Calculated properties

Calculations on an O atom (bonded to 2 In, 1 Ga and 1 Zn; 3.44 Å from the defect) at an O vacancy (charge +2; the missing O was bonded to 1 In and 2 Ga; nearest metals Ga at 1.6 Å, Ga at 2.1 Å, In at 2.3 Å, In at 3.3 Å and Zn at 3.6 Å) in InGaZnO4 (amorphous, quench rate = 270 K/ps) with LAK on r²SCAN geometries (remark: such values missed their lab check; a learned potential made the glass; includes a lasting rearrangement of the glass) yield a quadrupole coupling C_Q of ¹⁷O of -3.07 MHz.
With HSE06 on r²SCAN geometries, we obtain for an O atom (bonded to 2 In and 2 Ga; 2.55 Å from the defect) at an O vacancy holding one H (charge +1; as H on metal; the missing O was bonded to 1 In and 3 Ga; nearest metals Ga at 2.0 Å, In at 2.3 Å, Ga at 2.4 Å, Ga at 2.9 Å and In at 3.6 Å) in amorphous oxide of In and Ga in the atomic ratio 1:5 (remark: such values missed their lab check; a learned potential made the glass) a quadrupole coupling C_Q of ¹⁷O of -3.63 MHz.
With HSE06 on r²SCAN geometries, we obtain for an O atom (bonded to 1 Ga and 3 Zn; 2.79 Å from the defect) at interstitial H (charge -1; as H on metal; nearest metals Zn at 1.7 Å, Ga at 1.7 Å, Zn at 3.1 Å, Ga at 3.2 Å and Zn at 3.2 Å) in amorphous Ga-Zn oxide (Ga:Zn = 5:1) (remark: such values missed their lab check; a learned potential made the glass; usually not the lowest form at this charge; includes a lasting rearrangement of the glass) a quadrupole coupling C_Q of ¹⁷O of 4.13 MHz.
With r²SCAN with semicore states, we obtain for an O atom (bonded to 1 In, 1 Ga and 1 Zn at 1.90 to 2.07 Å) in amorphous In-Ga-Zn-O (In:Ga:Zn = 2:1:1) (defect-free, quenched sample 4) (remark: such values missed their lab check; a learned potential made the glass) a quadrupole coupling C_Q of ¹⁷O of 5.97 MHz.
With DFT (r2SCAN), we obtain for an O atom (bonded to 3 Ga at 1.85 to 1.94 Å) (the lower in coupling of 2 such) in a-Ga2O3 (defect-free, quenched sample 1) (remark: such values missed their lab check; a learned potential made the glass; the sign means little, as η is near 1) a quadrupole coupling C_Q of ¹⁷O of 4.18 MHz and a field-gradient asymmetry η of 0.93.
With LAK on r²SCAN geometries, we obtain for an O atom (bonded to 4 In; 2.82 Å from the defect) at an O vacancy holding two H (charge 0; as two H on metals; the missing O was bonded to 3 In and 1 Zn; nearest metals In at 2.1 Å, In at 2.1 Å, In at 2.1 Å, In at 3.3 Å and In at 3.8 Å) in amorphous In-Ga-Zn-O (In:Ga:Zn = 4:1:1) (remark: such values missed their lab check; a learned potential made the glass; includes a lasting rearrangement of the glass; the sign means little, as η is near 1) a quadrupole coupling C_Q of ¹⁷O of -1.89 MHz.
Calculations on an O atom (bonded to 1 In and 2 Ga; 3.72 Å from the defect) at interstitial H (charge -1; as H on metal; nearest metals In at 1.9 Å, In at 2.1 Å, In at 3.0 Å, Zn at 3.3 Å and Ga at 3.6 Å) in amorphous In-Ga-Zn-O (In:Ga:Zn = 4:2:3) with HSE06 on r²SCAN geometries (remark: such values missed their lab check; a learned potential made the glass; usually not the lowest form at this charge) yield a quadrupole coupling C_Q of ¹⁷O of 5.23 MHz.
With DFT (r2SCAN), we obtain for an O atom (bonded to 4 In; to 3 In without the defect; 3.32 Å from the defect) at interstitial H (charge +1; as a hydroxyl; nearest metals In at 2.5 Å, In at 2.6 Å, In at 2.7 Å, In at 2.7 Å and In at 2.7 Å) in amorphous In2O3 (remark: such values missed their lab check; a learned potential made the glass; the sign means little, as η is near 1) a quadrupole coupling C_Q of ¹⁷O of 3.27 MHz and a field-gradient asymmetry η of 0.94.
With DFT (r2SCAN), we obtain for an O atom (bonded to 1 In and 3 Zn at 1.91 to 2.21 Å) in amorphous oxide of In and Zn in the atomic ratio 1:1 (defect-free, quenched sample 4) (remark: such values missed their lab check; a learned potential made the glass) a quadrupole coupling C_Q of ¹⁷O of 2.26 MHz and a field-gradient asymmetry η of 0.26.
With HSE06 on r²SCAN geometries, we obtain for an O atom (bonded to 2 Ga and 2 Zn; 3.09 Å from the defect) at an O vacancy holding one H (charge +1; as H on metal; the missing O was bonded to 2 Ga and 1 Zn; nearest metals Ga at 1.8 Å, Zn at 1.9 Å, Zn at 2.5 Å, Ga at 3.2 Å and Zn at 3.6 Å) in amorphous Ga-Zn oxide (Ga:Zn = 1:2) (remark: such values missed their lab check; a learned potential made the glass; includes a lasting rearrangement of the glass) a quadrupole coupling C_Q of ¹⁷O of 1.67 MHz.
Calculations on an O atom (bonded to 1 In and 2 Ga; 3.46 Å from the defect) at an O vacancy (charge +2; the missing O was bonded to 1 In and 2 Ga; nearest metals Ga at 1.7 Å, Ga at 1.8 Å, In at 2.1 Å, Ga at 3.0 Å and Ga at 3.2 Å) in amorphous oxide of In and Ga in the atomic ratio 1:1 with LAK on r²SCAN geometries (remark: such values missed their lab check; a learned potential made the glass) yield a quadrupole coupling C_Q of ¹⁷O of 5.21 MHz.
With DFT (r2SCAN), we obtain for an O atom (neighbours In at 2.13 Å (which has 5 O), In at 2.20 Å (6 O), In at 2.22 Å (5 O), In at 2.52 Å (6 O); 2.34 Å from the defect) at an O vacancy (charge +2; the missing O was bonded to 3 In and 1 Zn; nearest metals In at 2.1 Å, Zn at 2.1 Å, In at 2.3 Å, In at 2.7 Å and In at 3.3 Å) in amorphous In-Ga-Zn-O (In:Ga:Zn = 2:1:2) (remark: such values missed their lab check; a learned potential made the glass) a quadrupole coupling C_Q of ¹⁷O of 4.12 MHz and a field-gradient asymmetry η of 0.35.